the gas-phase dissociation Zn(OEt) → Zn + OEt; ωB97M-V//ωB97X-D3(BJ) (remark: not checked against measurements; a structure keeps a stray imaginary mode); bond dissociation energy at 0 K: 1.06 eV
reaction SCl2(g) → SCl(g) + Cl(g); CCSD(T)//ωB97X-D3(BJ) (remark: not checked against measurements); bond dissociation energy at 0 K: 2.52 eV
reaction ZnCl(OAc)(g) → ZnCl(g) + OAc(g); ωB97M-V//ωB97X-D3(BJ) (remark: not checked against measurements); bond dissociation energy at 0 K: 4.43 eV
the gas-phase dissociation TeHF → TeF + H; B2GP-PLYP-D3(BJ)//ωB97X-D3(BJ) (remark: not checked against measurements); bond dissociation energy at 0 K: 2.52 eV
the gas-phase dissociation SeO → Se + O; r2SCAN-D4//ωB97X-D3(BJ) (remark: not checked against measurements); bond dissociation energy at 0 K: 4.66 eV
gas-phase dissociation CH2FCH=CH2 → allyl + F, parent molecule: 3-fluoropropene, allyl: allyl radical; B2GP-PLYP-D3(BJ)//ωB97X-D3(BJ) (remark: not checked against measurements); bond dissociation energy at 0 K: 4.09 eV
the gas-phase dissociation Ru(dmpd) → Ru + dmpd, dmpd: 2,4-dimethylpentadienyl; CCSD(T)//ωB97X-D3(BJ) (remark: not checked against measurements; some of this molecule's thresholds have a large triples correction; an atom's spin-orbit lowering may be too small); bond dissociation energy at 0 K: 3.25 eV
reaction TeHCl(g) → TeH(g) + Cl(g); ωB97M-V//ωB97X-D3(BJ) (remark: not checked against measurements); bond dissociation energy at 0 K: 2.46 eV